First-principles data

AgBaBiSr [No. 216], biaxially strained by +4.5% in the (111) plane, cell otherwise fixed by DFT (PBEsol) → E_strained − E_unstrained 28.94 meV atom⁻¹, mean biaxial stress (tension positive) 2.776 GPa